DFT results

AM05 gives Al₂B₂AsP₃ [#6] a cell volume per atom of 16.1 A^3/atom.
DFT (r2SCAN) gives TiNbAu [P4/nmm] a ρ × λ parallel to the c axis of 16.84 10⁻¹⁶ Ω m².